First-principles data

HfTi2Ga2 (P4/mbm, No. 127), (100)-oriented surface, 3.6 Å thick layer
functional: rev-vdW-DF2
work function Φ: 4.3 eV

LaSc2Al3, (110) slab, film thickness ~12 Å, plane indexed on the ordered lattice, In replacing the outermost Al atoms
functional: PBEsol
work function Φ: 3.6 eV

MgV4GaC2 (P-6m2), (11-20) surface, 7.3 Å film
functional: HSEsol
work function Φ: 3.6 eV

Rh2Ni3, (001) slab, ~13 Å thick ({110} of the parent cubic lattice), outermost Ni replaced by Cu
functional: HSE06
remark: doubtful
work function Φ: 4.7 eV

MgLaCu (P-62m, No. 189), (10-10)-oriented surface, 13.2 Å thick layer
functional: EV93
work function Φ: 2.5 eV

Mg2Rh3In (P4/mmm, No. 123), (110)-oriented surface, 4.4 Å thick layer
functional: r²SCAN+SOC
work function Φ: 4.2 eV

BaY2S3 (P-3m1, No. 164), (10-10)-oriented surface, 13.8 Å thick layer
functional: PBEsol
work function Φ: 3.6 eV

FePd8 (I4/mmm), (100) surface, 8.2 Å film
functional: r²SCAN
work function Φ: 4.6 eV

Ba2Au6Ge3 (P-62m, No. 189), (10-10)-oriented surface, 13.6 Å thick layer
functional: r²SCAN
work function Φ: 3.1 eV

Mg5In2Ga (I4/mmm, No. 139), (100)-oriented surface, 8.9 Å thick layer
functional: r²SCAN
work function Φ: 3.9 eV

Sc3GaO (Cmcm, No. 63), (110)-oriented surface, 9.5 Å thick layer
functional: GAM
work function Φ: 3.0 eV

TiV4Pt5 (P4/mmm, No. 123), (110)-oriented surface, 5.7 Å thick layer
functional: PBEsol
work function Φ: 4.7 eV

HfCu2 (P6/mmm), (10-11) surface, 20.1 Å film
functional: HSE06
work function Φ: 4.1 eV

BaSrGe2 (Pmc21, No. 26), (010)-oriented surface, 12.5 Å thick layer
functional: HSE06
work function Φ: 2.4 eV

Zr5In3, (110) film, about 8 Å thick ({101} on the underlying tetragonal axes), with Ga for the outermost In
functional: PBEsol
work function Φ: 4.1 eV

Ta3Au (P4/mmm, No. 123), (110)-oriented surface, 9.5 Å thick layer
functional: r²SCAN
work function Φ: 4.7 eV